Relaxed structures from a DFT study of Cd on Al's site at the Al core of the 30° Shockley partial in AlP (F-43m)

They can include metastable forms and reference structures, such as a clean host or a free molecule. Learned potentials proposed many of the starting structures, and made any amorphous part.

The defect in the dipole's cell (Al287CdP288, charge +2, net moment 1 μB), relaxed in r2SCAN:
576
Lattice="20.7067 -18.9869 0.9243 19.6401 18.9869 -0.847 0 0 15.4947" pbc="T T T"
P 12.066 9.075 -0.359
Al 14.319 9.857 -0.251
Al 27.74 9.876 -0.305
P 16.6 5.921 -0.195
P 23.321 5.915 -0.158
Al 18.84 6.704 -0.162
Al 25.544 6.712 -0.211
P 18.815 9.073 -0.184
P 25.519 9.076 -0.226
Al 21.052 9.859 -0.178
P 14.342 12.238 -0.236
P 21.054 12.23 -0.152
Al 16.594 13.024 -0.164
Al 23.285 13.018 -0.18
P 21.159 2.753 -0.073
Al 23.38 3.548 -0.091
Al 16.667 3.555 -0.125
P 16.654 15.402 -0.089
P 23.308 15.389 -0.112
Al 18.91 16.204 -0.063
Al 14.696 0.402 0.043
Al 27.973 0.419 0.04
P 12.534 -0.444 0.127
P 19.057 -0.4 0.058
Al 21.282 0.386 0.052
Al 19.192 -2.767 0.167
Al 25.943 -2.78 0.247
Al 12.557 -2.818 0.27
P 28.295 -6.716 0.381
Al 10.36 -6.075 0.443
P 10.397 -3.751 0.448
P 30.571 -3.479 0.393
Al 30.539 -5.887 0.47
P 8.102 -6.759 0.567
Al 5.883 -2.794 0.674
Al 32.877 -2.794 0.739
P 5.933 -0.412 0.807
Al 3.777 0.427 0.907
P 33.261 -0.479 1.013
P 39.801 -0.406 0.999
Al 37.585 0.397 1.045
P 4.089 2.781 1.147
Al 6.366 3.548 1.218
P 6.42 5.919 1.322
Al 33.354 3.68 1.373
P 33.381 6.026 1.433
Cd 31.122 0.6 1.476
Al 8.681 6.676 1.501
P 9.254 -0.593 1.607
P 11.031 2.712 1.607
P 31.129 3.056 1.589
Al 28.884 6.77 1.606
P 28.872 9.123 1.618
Al 10.94 9.881 1.557
Al 13.271 3.543 1.725
P 13.216 5.915 1.651
P 26.674 5.937 1.72
Al 15.463 6.702 1.728
P 15.448 9.076 1.699
Al 17.693 9.861 1.75
Al 24.4 9.86 1.719
P 24.397 12.227 1.742
P 17.798 2.759 1.834
Al 26.71 3.572 1.78
P 19.966 5.914 1.784
Al 22.198 6.703 1.776
P 22.171 9.071 1.757
P 17.708 12.235 1.773
Al 19.95 13.025 1.793
P 24.507 2.754 1.851
Al 20.03 3.546 1.851
P 20.001 15.399 1.867
Al 22.24 16.204 1.85
P 28.985 -0.456 2.029
P 15.724 -0.398 2.034
P 22.428 -0.409 1.996
Al 11.36 0.384 1.981
Al 17.945 0.395 1.994
Al 24.644 0.387 1.984
P 18.095 -16.217 2.095
Al 20.333 -15.416 2.067
P 20.33 -3.558 2.111
Al 15.853 -2.766 2.135
Al 22.562 -2.777 2.122
P 20.394 -13.045 2.152
Al 22.636 -12.259 2.166
Al 15.968 -12.204 2.204
P 22.654 -9.887 2.199
P 15.954 -9.846 2.238
Al 18.186 -9.072 2.197
Al 24.898 -9.109 2.246
P 18.156 -6.706 2.186
P 24.885 -6.736 2.223
Al 20.39 -5.927 2.173
P 13.636 -3.569 2.228
P 27.086 -3.59 2.215
Al 27.127 -5.959 2.295
Al 13.678 -5.938 2.264
Al 9.225 -2.897 2.299
Al 29.321 -2.777 2.265
P 29.407 -9.92 2.386
Al 11.47 -9.098 2.37
P 11.456 -6.741 2.403
P 31.664 -6.711 2.435
Al 6.982 -5.977 2.514
Al 33.927 -5.964 2.623
P 6.999 -3.614 2.561
Al 7.244 0.394 2.616
P 33.98 -3.587 2.698
Al 36.249 -2.791 2.779
P 2.747 -0.407 2.853
Al 0.538 0.403 2.898
P 36.462 -0.415 2.976
Al 34.275 0.422 2.973
P 7.545 2.715 3.139
P 34.408 2.786 3.273
Al 32.248 6.763 3.392
Al 9.827 3.456 3.48
Al 29.984 3.698 3.524
P 9.82 5.851 3.465
P 29.999 6.036 3.546
P 12.066 9.073 3.516
Al 12.064 6.683 3.567
P 25.526 9.085 3.647
Al 14.318 9.856 3.627
Al 27.749 9.89 3.566
P 14.34 12.236 3.644
P 14.407 2.752 3.701
P 27.827 2.784 3.724
P 16.595 5.912 3.679
P 23.326 5.918 3.713
Al 18.837 6.7 3.713
Al 25.548 6.72 3.659
P 18.817 9.072 3.689
Al 21.054 9.862 3.696
P 21.067 12.236 3.72
Al 16.591 13.02 3.712
Al 23.301 13.03 3.693
P 21.163 2.755 3.798
Al 16.656 3.542 3.752
Al 23.382 3.551 3.779
P 16.646 15.397 3.788
P 23.358 15.407 3.759
Al 18.897 16.199 3.814
P 19.091 -0.405 3.925
Al 14.54 0.393 3.937
Al 21.305 0.389 3.92
Al 27.918 0.42 3.906
P 21.433 -16.212 3.999
Al 17.001 -15.405 4.046
Al 23.684 -15.416 4.016
Al 19.205 -2.772 4.04
P 12.28 -0.409 4.046
P 25.735 -0.417 3.966
P 17.049 -13.034 4.129
P 23.752 -13.045 4.106
Al 19.285 -12.245 4.098
P 19.293 -9.874 4.132
Al 21.532 -9.091 4.133
P 21.512 -6.72 4.119
Al 17.036 -5.929 4.125
Al 23.752 -5.943 4.147
P 16.981 -3.562 4.067
P 23.697 -3.57 4.081
Al 12.493 -2.773 4.149
Al 25.934 -2.787 4.118
Al 26.003 -12.265 4.175
P 26.032 -9.888 4.195
Al 14.832 -9.082 4.188
P 14.808 -6.72 4.184
P 12.604 -9.875 4.275
Al 28.283 -9.109 4.301
P 28.29 -6.719 4.255
Al 10.307 -5.913 4.324
Al 30.535 -5.903 4.344
P 10.258 -3.509 4.336
P 30.549 -3.496 4.258
P 8.096 -6.734 4.439
Al 5.959 -2.791 4.542
Al 32.829 -2.79 4.614
P 6.226 -0.416 4.633
Al 3.961 0.394 4.753
P 33.077 -0.397 4.895
P 39.751 -0.411 4.885
Al 37.55 0.406 4.934
P 4.121 2.762 5.012
Al 6.386 3.537 5.074
Al 33.366 3.641 5.242
P 6.429 5.913 5.185
P 33.359 5.99 5.314
Al 31.089 0.644 5.392
Al 8.686 6.676 5.368
Al 10.942 9.883 5.431
P 10.987 2.682 5.507
P 31.119 2.934 5.459
P 13.205 5.896 5.529
Al 28.872 6.782 5.49
P 28.868 9.131 5.492
Al 13.247 3.518 5.609
P 26.666 5.941 5.596
Al 15.456 6.69 5.602
Al 22.198 6.701 5.648
P 15.447 9.066 5.571
P 22.17 9.069 5.629
Al 17.692 9.855 5.622
Al 24.399 9.856 5.592
P 17.712 12.23 5.644
P 24.392 12.222 5.619
P 17.803 2.758 5.704
P 24.498 2.756 5.727
Al 20.033 3.546 5.722
Al 26.698 3.578 5.652
P 19.967 5.914 5.656
Al 19.953 13.024 5.662
P 20.009 15.398 5.73
Al 22.247 16.208 5.708
P 15.741 -0.405 5.844
Al 17.956 0.393 5.835
Al 20.326 -15.411 5.944
P 22.406 -0.413 5.884
P 29.104 -0.398 5.883
Al 24.613 0.39 5.876
P 18.084 -16.211 5.973
P 20.391 -13.04 6.028
Al 22.633 -12.249 6.041
P 20.325 -3.563 5.992
Al 15.853 -2.772 5.991
Al 22.555 -2.78 6
Al 15.953 -12.224 6.08
P 15.944 -9.862 6.119
P 22.656 -9.877 6.073
Al 18.179 -9.081 6.074
Al 24.902 -9.098 6.122
P 18.151 -6.713 6.066
P 24.895 -6.721 6.098
Al 13.681 -5.944 6.12
Al 20.385 -5.932 6.051
P 13.637 -3.578 6.06
P 27.106 -3.556 6.089
Al 29.354 -2.776 6.148
Al 11.239 0.373 6.065
Al 11.469 -9.103 6.21
P 11.458 -6.747 6.208
Al 27.14 -5.94 6.17
P 29.41 -9.92 6.258
P 31.665 -6.708 6.31
Al 6.977 -5.988 6.399
Al 9.198 -2.892 6.4
Al 33.922 -5.944 6.492
P 6.977 -3.629 6.474
P 33.963 -3.553 6.567
Al 36.242 -2.787 6.652
P 2.773 -0.4 6.657
Al 0.558 0.404 6.727
Al 7.122 0.417 6.704
P 36.397 -0.407 6.846
Al 34.203 0.442 6.911
P 7.508 2.751 7.035
P 9.209 -0.584 7.079
P 34.395 2.796 7.166
P 9.813 5.865 7.341
Al 32.24 6.774 7.271
Al 9.804 3.476 7.368
Al 29.978 3.664 7.428
P 30.004 6.01 7.404
Al 12.062 6.687 7.44
P 12.067 9.076 7.388
Al 27.738 9.878 7.442
Al 25.539 6.713 7.538
P 25.517 9.076 7.523
Al 14.319 9.86 7.494
P 14.344 12.243 7.506
P 14.432 2.756 7.571
P 27.814 2.789 7.595
Al 16.668 3.553 7.622
P 16.602 5.919 7.552
P 23.318 5.915 7.59
Al 18.841 6.702 7.585
P 18.816 9.072 7.562
Al 21.053 9.858 7.569
P 21.056 12.228 7.594
Al 16.597 13.023 7.58
Al 23.287 13.017 7.567
P 23.31 15.388 7.634
P 21.157 2.752 7.675
Al 23.377 3.549 7.658
P 16.658 15.4 7.651
Al 18.914 16.204 7.68
P 19.053 -0.402 7.806
P 25.764 -0.41 7.818
Al 14.696 0.402 7.79
Al 21.276 0.386 7.802
Al 27.951 0.439 7.787
P 21.442 -16.212 7.863
Al 16.998 -15.404 7.926
Al 23.694 -15.416 7.876
P 16.962 -3.556 7.943
Al 19.19 -2.769 7.915
P 12.534 -0.445 7.874
P 17.044 -13.036 8.005
P 23.756 -13.045 7.971
Al 26.009 -12.272 8.042
Al 19.282 -12.245 7.973
P 19.294 -9.875 8.006
Al 21.533 -9.091 8.008
P 21.516 -6.719 7.993
Al 17.024 -5.925 8.001
Al 23.755 -5.939 8.022
P 23.704 -3.566 7.954
Al 12.557 -2.818 8.018
Al 25.939 -2.78 7.996
P 12.584 -9.853 8.148
P 26.035 -9.892 8.067
Al 14.82 -9.077 8.063
P 14.792 -6.711 8.061
P 28.292 -6.716 8.129
P 30.555 -3.491 8.143
Al 28.284 -9.109 8.173
Al 10.36 -6.075 8.19
Al 30.537 -5.9 8.221
P 10.397 -3.752 8.195
P 8.101 -6.757 8.314
Al 5.885 -2.794 8.42
Al 32.832 -2.76 8.507
P 5.937 -0.412 8.552
P 39.792 -0.404 8.737
Al 3.782 0.428 8.65
P 33.015 -0.373 8.82
Al 37.575 0.401 8.78
P 4.092 2.783 8.893
Al 6.368 3.549 8.965
Al 33.342 3.645 9.138
P 6.422 5.921 9.07
P 33.357 5.994 9.186
Al 8.683 6.678 9.248
Al 10.943 9.882 9.305
P 9.255 -0.593 9.354
P 11.031 2.712 9.354
P 31.104 2.94 9.35
P 13.216 5.914 9.399
Al 28.875 6.774 9.354
P 15.45 9.074 9.441
P 28.869 9.126 9.362
Al 13.271 3.543 9.472
Al 26.707 3.574 9.545
P 19.965 5.915 9.532
P 26.669 5.937 9.47
Al 15.464 6.7 9.474
Al 22.196 6.704 9.525
P 22.169 9.072 9.505
Al 17.695 9.859 9.495
Al 24.399 9.861 9.468
P 17.711 12.234 9.517
P 24.396 12.228 9.49
Al 19.952 13.024 9.538
P 17.797 2.758 9.582
P 24.504 2.756 9.601
Al 20.029 3.547 9.6
P 20.005 15.399 9.609
Al 22.243 16.204 9.595
P 22.421 -0.41 9.745
P 29.049 -0.411 9.744
Al 11.36 0.384 9.728
Al 17.943 0.394 9.742
Al 24.633 0.391 9.739
Al 31.107 0.653 9.741
P 18.093 -16.215 9.841
Al 20.334 -15.414 9.812
P 15.723 -0.399 9.781
P 20.393 -13.043 9.899
Al 22.637 -12.255 9.913
P 22.657 -9.882 9.946
Al 18.179 -9.08 9.945
P 18.153 -6.712 9.934
Al 20.387 -5.93 9.922
P 20.328 -3.561 9.86
Al 15.852 -2.767 9.882
Al 22.559 -2.778 9.873
Al 15.951 -12.222 9.955
P 15.945 -9.861 9.987
Al 24.902 -9.101 9.994
P 24.894 -6.725 9.972
Al 13.677 -5.939 10.011
Al 27.138 -5.942 10.045
P 13.635 -3.57 9.976
P 27.099 -3.562 9.965
Al 9.225 -2.896 10.046
Al 29.342 -2.77 10.025
P 29.409 -9.918 10.134
Al 11.469 -9.1 10.117
P 11.455 -6.742 10.15
P 31.669 -6.708 10.183
Al 6.98 -5.974 10.26
P 6.998 -3.611 10.309
Al 33.93 -5.953 10.359
P 33.985 -3.569 10.427
Al 7.244 0.394 10.364
Al 36.26 -2.792 10.519
P 2.753 -0.407 10.593
Al 0.547 0.406 10.631
P 36.464 -0.417 10.699
Al 34.275 0.405 10.752
P 7.545 2.715 10.887
P 34.409 2.776 11.031
Al 32.245 6.764 11.148
Al 9.827 3.456 11.227
P 9.82 5.851 11.212
Al 29.998 3.707 11.31
P 29.997 6.042 11.281
Al 12.065 6.683 11.314
P 12.067 9.072 11.263
Al 27.746 9.897 11.31
P 14.407 2.752 11.448
P 16.595 5.913 11.427
Al 25.545 6.72 11.411
P 18.816 9.073 11.437
P 25.524 9.086 11.395
Al 14.319 9.854 11.367
Al 21.054 9.863 11.444
P 14.344 12.233 11.377
Al 23.3 13.031 11.441
P 21.163 2.755 11.547
P 27.839 2.776 11.474
Al 16.655 3.543 11.5
Al 23.382 3.552 11.531
P 23.324 5.919 11.462
Al 18.836 6.701 11.461
P 21.065 12.238 11.468
Al 16.594 13.019 11.455
P 16.653 15.395 11.529
P 23.356 15.408 11.507
Al 18.903 16.199 11.555
P 21.437 -16.21 11.742
P 19.088 -0.405 11.673
P 25.745 -0.414 11.701
Al 14.54 0.393 11.684
Al 21.301 0.389 11.669
Al 27.937 0.407 11.677
Al 17.001 -15.405 11.794
Al 23.686 -15.414 11.761
Al 19.284 -12.245 11.844
P 16.981 -3.562 11.814
P 23.702 -3.567 11.829
Al 19.204 -2.772 11.788
P 12.28 -0.409 11.794
P 17.046 -13.035 11.877
P 23.754 -13.043 11.852
Al 26.005 -12.262 11.921
P 19.293 -9.874 11.879
P 26.035 -9.883 11.942
Al 14.831 -9.083 11.936
Al 21.532 -9.09 11.88
P 14.808 -6.72 11.931
P 21.514 -6.718 11.866
Al 17.035 -5.929 11.873
Al 23.755 -5.94 11.896
Al 12.493 -2.773 11.896
Al 25.938 -2.78 11.875
P 12.603 -9.875 12.022
Al 28.286 -9.102 12.048
P 28.297 -6.71 12.003
P 30.571 -3.483 12.008
Al 10.306 -5.912 12.071
Al 30.543 -5.894 12.092
P 10.258 -3.507 12.083
P 8.094 -6.729 12.185
Al 5.957 -2.791 12.29
Al 32.862 -2.783 12.364
P 6.225 -0.415 12.38
Al 3.96 0.394 12.499
P 39.775 -0.412 12.615
P 33.159 -0.417 12.68
Al 37.581 0.408 12.655
Al 31.097 0.656 12.738
P 4.12 2.763 12.759
Al 6.385 3.537 12.821
P 6.429 5.913 12.931
Al 33.361 3.644 12.999
P 33.364 5.995 13.063
Al 8.686 6.677 13.115
P 31.132 2.93 13.21
Al 28.868 6.793 13.227
P 28.866 9.141 13.232
Al 10.942 9.884 13.178
P 10.986 2.682 13.255
P 13.204 5.896 13.276
P 26.669 5.936 13.341
Al 15.455 6.692 13.349
P 15.445 9.068 13.317
Al 24.399 9.857 13.34
Al 13.247 3.519 13.356
Al 26.712 3.569 13.407
P 19.967 5.915 13.404
Al 22.198 6.703 13.397
P 22.169 9.07 13.378
Al 17.691 9.857 13.37
P 17.709 12.233 13.393
P 24.391 12.223 13.368
Al 19.951 13.026 13.41
P 17.802 2.759 13.452
P 24.505 2.757 13.474
Al 20.033 3.547 13.471
P 20.005 15.4 13.479
Al 22.244 16.209 13.457
P 15.741 -0.404 13.592
P 22.411 -0.411 13.627
P 29.169 -0.366 13.611
Al 17.956 0.394 13.584
Al 24.62 0.39 13.618
P 18.092 -16.208 13.714
Al 20.331 -15.408 13.688
P 20.326 -3.561 13.739
Al 15.854 -2.771 13.738
Al 22.557 -2.778 13.748
P 20.395 -13.038 13.772
Al 15.955 -12.221 13.831
Al 22.636 -12.246 13.788
P 22.659 -9.874 13.819
Al 18.181 -9.078 13.822
P 18.152 -6.711 13.813
P 24.901 -6.717 13.845
Al 20.387 -5.93 13.798
P 13.637 -3.576 13.807
P 27.123 -3.546 13.837
Al 11.238 0.373 13.813
P 15.947 -9.859 13.866
Al 24.905 -9.094 13.869
Al 13.681 -5.942 13.867
Al 27.147 -5.929 13.918
Al 29.371 -2.739 13.891
P 29.41 -9.919 14.004
Al 11.469 -9.099 13.957
P 11.458 -6.744 13.954
P 31.667 -6.708 14.057
Al 6.977 -5.987 14.148
Al 9.197 -2.891 14.147
Al 33.932 -5.964 14.231
P 6.976 -3.628 14.223
P 33.991 -3.59 14.297
Al 36.257 -2.786 14.395
P 2.772 -0.4 14.405
Al 0.557 0.404 14.475
Al 7.119 0.416 14.453
P 36.484 -0.412 14.569
Al 34.301 0.43 14.636
P 9.207 -0.584 14.827
P 7.505 2.751 14.783
P 34.412 2.795 14.91
Al 32.242 6.784 15.017
Al 9.803 3.476 15.115
P 9.812 5.865 15.088
P 30 6.037 15.133
Al 29.997 3.692 15.17
Al 12.061 6.687 15.188
P 14.432 2.756 15.318
P 27.836 2.781 15.344
P 21.441 -16.212 15.61
Al 23.692 -15.417 15.623
P 25.772 -0.41 15.552
Al 17.002 -15.402 15.671
P 23.756 -13.046 15.718
Al 19.288 -12.243 15.719
P 21.517 -6.718 15.739
Al 17.026 -5.922 15.747
P 16.964 -3.553 15.69
P 23.706 -3.566 15.699
P 17.054 -13.032 15.751
Al 26.009 -12.273 15.788
P 19.298 -9.873 15.753
P 26.036 -9.892 15.814
Al 14.823 -9.071 15.81
Al 21.535 -9.089 15.754
P 14.794 -6.706 15.808
Al 23.757 -5.939 15.767
P 12.587 -9.843 15.894
Al 28.285 -9.108 15.919
